Formula & Symmetry & System & Method & Remark & Result \\
\hline
indium gallium selenide (InGaSe₂) & P3m1 & ultrathin sheet, 1-layer & r2SCAN+D3(BJ) & doubtful & E_vac − E_CBM 4.28 eV \\
zinc metastannate & P2/c & Al-for-Sn substitution, 12.5% Al-doped & DFT (PBE) & - & unit-cell parameter a 7.994 Å; cell length b 5.265 Å; lattice parameter c 5.405 Å; average distance from the impurity site to the 6 nearest atoms 2.030 Å; relative change in volume per atom -2.801 % \\
In2AlP3 & I-4m2 & (100) surface, 4.1 Å film & PW91 & - & E_vac − E_CBM 3.51 eV \\
In2GaAlP4 & I-4 & neutral In-on-Al antisite, 32-atom cell, from the pure elements & MACE-MPA-0+D3(BJ) (machine-learned potential) & - & E_form 0.97 eV \\
In2Si2O7 & Fd-3m & - & SevenNet-0+D3(BJ) (machine-learned potential) & - & highest phonon frequency at q = 0 for the cell used in the calculation 822.4 cm⁻¹ \\
Janus SnSSe & P3m1 & sheet, 2 layers & PBE+D3(BJ) & doubtful & E_vac − E_VBM 6.36 eV \\
barium strontium silicide (BaSrSi₄) & C222₁ & (110) face, 6.7 Å thin film & DFT (PBE) & - & vacuum work function 3.32 eV \\
magnesium zinc sulfide (MgZn₂S₃) & - & (010) slab, t_film ≈ 12 Å, surface ∥ parent {110}_cubic, outermost S → Te & PBE+D3(BJ) & - & E_vac − E_VBM 4.51 eV \\